Tb2MgGe2 (P4/mbm) was studied in DFT-r2SCAN, where its atomic volume equals 22.4 Å³ per atom.
Within r2SCAN, with independent particles, InGa2AlBi2Sb2 (R3m) (gap: HSE06, wavelength: 365, period: 100, width: 27, height: 150) is found to have a n_film(365 nm) of 4.03 and an optical constant k of the film at 365 nm of 2.46.
Within rev-vdW-DF2, WAlP2S (P-3m1) is found to have a magnetic moment of 0.00 μ_B/atom.
Within r2SCAN, from the Fermi surface, RbHgZnF6 (P42/mmc) is found to have a mean plasma frequency of 2.66 eV.